We ran PET-OMAD-S (machine-learned potential) on YZn2In in Cmcm and found that its energy of formation is -0.43 eV per atom.

We ran PET-MAD-S 1.6 (machine-learned potential) on CdAlH5 in Immm and found that its energy of formation is 0.12 eV per atom.